According to ωB97X-D3(BJ), the protolytic cleavage of a ligand from IrCl(CO)3 by (CH3)2NNH2 yielding Ir(CH3N(CH3)NH)(CO)3 and HCl in the gas phase has a r(Ir–Cl) of the reacting bond in the first reactant of 2.33 angstrom, a Mayer bond order of the reacting Ir-Cl bond in the first reactant of 0.75, a first reactant's Hirshfeld charge on iridium of 0.00 e, a H–N interatomic distance for the bond undergoing reaction in the second reactant of 1.01 angstrom and a second-reactant Mayer bond order for the H–N bond that undergoes reaction of 0.99.

At the ωB97X-D3(BJ) level, the product-side complex on the gas-phase silylation pathway from IrCl3 + SiHCl3 to Ir(SiCl3)Cl2 + HCl (2S+1 = 3) shows an interatomic distance R(Ir-Cl) for the bond cleaved during the reaction of 2.64 angstrom, a Mayer bond order of the reaction's scissile Ir–Cl bond of 0.31, an interatomic distance R(H-Si) for the bond cleaved during the reaction of 3.05 angstrom, a Mayer bond order of the reaction's scissile H–Si bond of 0.00, a r(Ir–Si) for the bond made in the reaction of 2.25 angstrom and a Mayer bond order for the iridium–silicon bond established in the course of the reaction of 1.12.